DFT results

Calculations on Cu3Au-type Pt3Cd with AM05 yield a N(E) within ~0.4 eV of E_F of 0.821 states/eV per atom.
Calculations on NbTa2Si6 (C222) with LAK yield a N(E) within ~0.4 eV of E_F of 0.281 states/eV per atom.
With PBEsol, we obtain for Nb2OSi (C2) a N(E) within ~0.4 eV of E_F of 0.441 states/eV per atom, a VRH shear modulus G of 80.98 GPa and a VRH-averaged elastic modulus E of 214.9 GPa.
Calculations on a Sb substitutional on Si (next to 6 Si, 1 Ti, 3 W and 2 Zr) in orthorhombic ZrW2TiSi4 (Pmm2) (1 in every 16 substituted) with LDA yield a N(E) within ~0.4 eV of E_F of 0.560 states/eV per atom.
Calculations on Pt2SeSTe2 (P3m1) with r2SCAN (remark: doubtful) yield a N(E) within ~0.4 eV of E_F of 0.339 states/eV per atom.
Calculations on a neutral Pb vacancy in PdPb2 (I4/mcm) (24-atom cell) with r2SCAN yield a N(E) within ~0.4 eV of E_F of 0.465 states/eV per atom.
With LDA, we obtain for a Ga substitutional on Si (next to 2 C) in orthorhombic Si3CGe2 (Imm2) (ε_biaxial = +1.6%, strain plane (001) in the ordered-cell basis, Ga doping level 16.7%) a N(E) within ~0.4 eV of E_F of 0.198 states/eV per atom.
With PBE, we obtain for an O substitutional on N (next to 6 Mo) in trigonal ordered W0.25Mo0.75N (P-3m1) (6.25% O-doped) a N(E) within ~0.4 eV of E_F of 0.425 states/eV per atom.
With r2SCAN, we obtain for a C substitutional on N (site 4 of 5) in trigonal Ta2CrV2N5 (P3m1) (20% C-doped) a N(E) within ~0.4 eV of E_F of 0.401 states/eV per atom.
With PBEsol, we obtain for a neutral Al vacancy defect in rhombohedral GaAlPSb (R3m) (biaxial ε_∥ = -2.25%, (0001) plane in the ordered lattice's basis, cell size 28 atoms) a N(E) within ~0.4 eV of E_F of 0.156 states/eV per atom.
With r2SCAN+rVV10, we obtain for a neutral native Co interstitial in double perovskite Ba2CoWO6 (30-atom simulation cell) (remark: doubtful) a N(E) within ~0.4 eV of E_F of 0.133 states/eV per atom and a spin polarisation in the vicinity of the Fermi level of -85.26 %.
Calculations on a Ga substitutional on Li in hexagonal LiZn3 (P63/mmc) (1 in every 6 substituted) with r2SCAN yield a N(E) within ~0.4 eV of E_F of 0.207 states/eV per atom.
With PBEsol, we obtain for Cl substituting for N (site 1 of 3) in Hf3Zr2N5 (R-3m) (20% Cl) a N(E) within ~0.4 eV of E_F of 0.398 states/eV per atom.
With revPBE+D3(BJ), we obtain for monoclinic Sn2CGe (Cm) a N(E) within ~0.4 eV of E_F of 0.124 states/eV per atom.
Calculations on triclinic PtRh2Co3 (P1) with PBEsol yield a N(E) within ~0.4 eV of E_F of 1.211 states/eV per atom, a spin polarisation in the vicinity of the Fermi level of -15.16 % and a maximum local spin moment of 1.930 μB.
With r2SCAN, we obtain for a Cu substitutional on Mn in cubic MnFe2Si (Fm-3m) (1 in every 8 substituted) (remark: doubtful: the average over energy may be far from the value at the Fermi level itself, and can even change the other way) a N(E) within ~0.4 eV of E_F of 0.729 states/eV per atom.
With PBE, we obtain for orthorhombic ordered Zr0.25Ti0.75N (Cmmm) a N(E) within ~0.4 eV of E_F of 0.420 states/eV per atom.
With PBEsol, we obtain for orthorhombic Ti3Mo3Ga4 (Amm2) a N(E) within ~0.4 eV of E_F of 0.496 states/eV per atom.
With PBEsol, we obtain for cubic TiW (Pm-3m) a N(E) within ~0.4 eV of E_F of 1.432 states/eV per atom.
With PBE+D3(BJ), we obtain for a neutral Te vacancy defect (site 4 of 4) in trigonal HfSTe (P3m1) (36-atom simulation cell) a N(E) within ~0.4 eV of E_F of 0.355 states/eV per atom.
With PBEsol, we obtain for a Rb substitutional on K in tetragonal KMnP (P4/nmm) (biaxial ε_∥ = -1.5% on (001), 25% Rb) (remark: not the ground state) a N(E) within ~0.4 eV of E_F of 0.711 states/eV per atom, a spin polarisation in the vicinity of the Fermi level of -36.05 %, a net spin magnetisation per cell of 6.316 μB and a maximum local spin moment of 1.597 μB.
With r2SCAN, we obtain for orthorhombic Si3C (Imm2) a N(E) within ~0.4 eV of E_F of 0.099 states/eV per atom.
With SCAN, we obtain for a Ge substitutional on In (site 2 of 2) in monoclinic In3Al2GaAs3Sb3 (Cm) (11.1% Ge-doped) a N(E) within ~0.4 eV of E_F of 0.114 states/eV per atom.
With PBEsol, we obtain for a neutral S vacancy defect in Zr2CS MAX phase (32-atom simulation cell) (remark: doubtful) a N(E) within ~0.4 eV of E_F of 0.253 states/eV per atom.